With PBEsol, we obtain for a Sr dopant on a Ga site (SrGa) in ZnInGaO4 [R3m] (ordered host, defect in charge state -1) (remark: its small supercell probably lowers the symmetry) an on-site IFC of Sr (softest axis) of 14.0 eV/Å², an on-site force constant of Sr along the intermediate principal axis of 14.7 eV/Å² and a largest eigenvalue of the on-site force-constant matrix of Sr of 14.8 eV/Å².